First-principles data

MACE-MPA-0 (machine-learned potential) predicts that GeSi4C4Sn (P3m1) (remark: doubtful: it relaxed to a cell whose proportions differ from the given one's by over 8%) has a lowest optical phonon at the zone centre (negative if imaginary) of 56.03 cm⁻¹.
MACE-MPA-0 (machine-learned potential) predicts that the bismuth ruthenium aluminum oxide Bi₂RuAlO₆ (I4/m, no. 87) has a lowest optical phonon at the zone centre (negative if imaginary) of -162.3 cm⁻¹.
DFT (PBE) predicts that TiSi₂C₃ (I4̄m2, no. 119) (-1% biaxial strain in the (001) plane) has a lowest optical phonon at the zone centre (negative if imaginary) of 208.6 cm⁻¹.
DFT (PBE) predicts that cubic PbTiO3 (Pm-3m) has a lowest optical phonon at the zone centre (negative if imaginary) of -183.6 cm⁻¹ and a mean electronic relative permittivity of 8.545. Experimentally, PbTiO3 (P4mm) has an electronic permittivity of 7 (300 K).
r2SCAN meta-GGA predicts that the tin silicide SnSi₃ (P4̄m2, no. 115) (+2% biaxial strain in the (110) plane) has a lowest optical phonon at the zone centre (negative if imaginary) of 113.3 cm⁻¹.
PET-OMat-S (machine-learned potential) gives Fe2P-type palladium silicide (at 7.5 GPa) a lowest optical phonon at the zone centre (negative if imaginary) of 48.10 cm⁻¹.
PBEsol+U predicts that niobium iron antimonide half-Heusler has a lowest optical phonon at the zone centre (negative if imaginary) of 208.8 cm⁻¹.
non-SCC DFTB (tight binding) gives 2H-silicon carbide a lowest optical phonon at the zone centre (negative if imaginary) of 273.9 cm⁻¹.